Simulation summary

At the r2SCAN level, the (01-12) surface of ZrMo3O8 (P-3m1) shows a specific surface energy of 1.91 J/m^2.
At the DD-r²SCANH with spin-orbit coupling level, pyrite-type MgSe$_{2}$ shows an E$_{g}$^dir − E$_{g}$ (DD-r2SCANH) of 0.15 eV.
According to HSE06, Ho$_{2}$OCl$_{3}$ (C2/m, monoclinic) (remark: 4f levels left out) has a calculated electronic band gap of 1.82 eV.
At the r2SCAN level, Li$_{2}$TiN$_{2}$ (I4$_{1}$/acd, tetragonal) shows a formation energy of -1.18 eV atom⁻¹.